Computed values

3C-SiC (F-43m), Pt on Si's site, in the growth that favours it most, with chemical potentials relative to the elements of -0.86 eV for Pt and -0.59 eV for Si | r2SCAN with HSE06 band edges (remark: not checked against measurements) | defect formation energy of the +2 charge state for E_F at the valence band edge 3.21 eV | defect formation energy of the +1 charge state for E_F at the valence band edge 4.12 eV | defect formation energy of the 0 charge state for E_F at the valence band edge 5.51 eV | defect formation energy of the -1 charge state for E_F at the valence band edge 7.40 eV | defect formation energy of the -2 charge state for E_F at the valence band edge 10.26 eV | defect formation energy with E_F halfway between the VBM and CBM 5.23 eV
melt-quenched amorphous InGaZnO4 (quench rate 270 K/ps), Zn atom (bonded to 5 O at 1.88 to 2.24 Å), no defects, quench #1 | r2SCAN with semicore states (remark: such values missed their lab check; a learned potential made the glass) | QCC C_Q for Zn-67 -23.0 MHz